With r2SCAN+rVV10, we obtain for Sr3Bi2O in Cmcm a theoretical density of 6.32 g cm⁻³, an energy above the convex hull of competing phases of 42 meV atom⁻¹, a cohesive energy per atom of 3.96 eV atom⁻¹ and a density of states at the Fermi level of 0.15 per eV per atom.

Calculations on Ba2SnTe3 in Pnma with r2SCAN+rVV10 yield a theoretical density of 5.53 g cm⁻³, an energy above the convex hull of competing phases of 125 meV atom⁻¹ and a cohesive energy per atom of 3.95 eV atom⁻¹.

With r2SCAN+rVV10, we obtain for In4GeS4 in Pa-3 a theoretical density of 4.84 g cm⁻³, an energy above the convex hull of competing phases of -9 meV atom⁻¹ and a cohesive energy per atom of 3.63 eV atom⁻¹.

Calculations on PuB2C in R-3m with r²SCAN yield a theoretical density of 10.04 g cm⁻³, an energy above the convex hull of competing phases of -16 meV atom⁻¹, a cohesive energy per atom of 6.32 eV atom⁻¹ and a density of states at the Fermi level of 0.63 per eV per atom.

Calculations on Y3HfAs4 in Cmmm with r²SCAN yield a theoretical density of 6.68 g cm⁻³, an energy above the convex hull of competing phases of 12 meV atom⁻¹, a cohesive energy per atom of 5.41 eV atom⁻¹ and a density of states at the Fermi level of 0.21 per eV per atom.

Calculations on Tc3Fe13 in Amm2 with r²SCAN yield a theoretical density of 8.69 g cm⁻³, an energy above the convex hull of competing phases of 58 meV atom⁻¹, a cohesive energy per atom of 4.91 eV atom⁻¹ and a density of states at the Fermi level of 0.63 per eV per atom.

Calculations on Zr2Nb2C3N in R-3m with r²SCAN yield a theoretical density of 7.31 g cm⁻³, an energy above the convex hull of competing phases of 6 meV atom⁻¹, a cohesive energy per atom of 7.57 eV atom⁻¹ and a density of states at the Fermi level of 0.31 per eV per atom.

Calculations on Ca2PF in Pmmn with r²SCAN yield a theoretical density of 2.55 g cm⁻³, an energy above the convex hull of competing phases of 23 meV atom⁻¹ and a cohesive energy per atom of 4.52 eV atom⁻¹.

Calculations on InAl2P3 in Imm2 with r2SCAN+rVV10 yield a theoretical density of 3.31 g cm⁻³, an energy above the convex hull of competing phases of 4 meV atom⁻¹ and a cohesive energy per atom of 4.07 eV atom⁻¹.

Calculations on ScHf2Ga3 in Imm2 with r²SCAN yield a theoretical density of 8.98 g cm⁻³, an energy above the convex hull of competing phases of 21 meV atom⁻¹, a cohesive energy per atom of 4.82 eV atom⁻¹ and a density of states at the Fermi level of 0.62 per eV per atom.

Calculations on Co2V2O7 in P21/c with r2SCAN+U yield a theoretical density of 4.28 g cm⁻³ and an energy above the convex hull of competing phases of -8 meV atom⁻¹.

Calculations on Sc3Cu4Ge4 in Immm with r²SCAN yield a theoretical density of 6.52 g cm⁻³, an energy above the convex hull of competing phases of -38 meV atom⁻¹, a cohesive energy per atom of 4.54 eV atom⁻¹ and a density of states at the Fermi level of 0.20 per eV per atom.

Calculations on Mo5As4 in I4/m with r²SCAN yield a theoretical density of 8.49 g cm⁻³, an energy above the convex hull of competing phases of -74 meV atom⁻¹, a cohesive energy per atom of 4.72 eV atom⁻¹ and a density of states at the Fermi level of 0.41 per eV per atom.

Calculations on Ti2Si in I4/mcm with r²SCAN yield a theoretical density of 4.44 g cm⁻³, an energy above the convex hull of competing phases of -1 meV atom⁻¹, a cohesive energy per atom of 5.39 eV atom⁻¹ and a density of states at the Fermi level of 0.43 per eV per atom.

With r²SCAN, we obtain for Ti2NbAl5 in P4/mmm a theoretical density of 4.23 g cm⁻³, an energy above the convex hull of competing phases of 37 meV atom⁻¹, a cohesive energy per atom of 4.65 eV atom⁻¹ and a density of states at the Fermi level of 0.41 per eV per atom.

With r2SCAN+rVV10, we obtain for Ba4SiAs4 in P-43n a theoretical density of 4.92 g cm⁻³, an energy above the convex hull of competing phases of -31 meV atom⁻¹ and a cohesive energy per atom of 4.12 eV atom⁻¹.

Calculations on Ca2La2MgTi3O12 in P1 with r2SCAN+rVV10 yield a theoretical density of 5.12 g cm⁻³, an energy above the convex hull of competing phases of 15 meV atom⁻¹ and a cohesive energy per atom of 6.74 eV atom⁻¹.

Calculations on FeAs4 in C2/m with r²SCAN yield a theoretical density of 6.52 g cm⁻³, an energy above the convex hull of competing phases of 12 meV atom⁻¹ and a cohesive energy per atom of 3.30 eV atom⁻¹.

With r²SCAN, we obtain for BaTl2 in P63/mmc (ISPIN = 1) a theoretical density of 8.73 g cm⁻³, a cohesive energy per atom of 2.58 eV atom⁻¹ and a density of states at the Fermi level of 0.117 per eV per atom.

Calculations on Ni2IO6 in C2 with r2SCAN+U yield a theoretical density of 5.99 g cm⁻³ and an energy above the convex hull of competing phases of 5 meV atom⁻¹.

Calculations on BaHg2Sn2 in P4/nmm with r²SCAN yield a theoretical density of 8.67 g cm⁻³, an energy above the convex hull of competing phases of 23 meV atom⁻¹, a cohesive energy per atom of 2.32 eV atom⁻¹ and a density of states at the Fermi level of 0.36 per eV per atom.

Calculations on Mg4Te3Se in P-4m2 with r²SCAN yield a theoretical density of 3.65 g cm⁻³, an energy above the convex hull of competing phases of 15 meV atom⁻¹ and a cohesive energy per atom of 3.17 eV atom⁻¹.

Calculations on Y3CSb in Cmcm with rev-vdW-DF2 yield a theoretical density of 5.72 g cm⁻³.

Calculations on Y5S6 in C2/m with r2SCAN+rVV10 yield a theoretical density of 4.26 g cm⁻³, an energy above the convex hull of competing phases of -9 meV atom⁻¹, a cohesive energy per atom of 6.05 eV atom⁻¹ and a density of states at the Fermi level of 0.36 per eV per atom.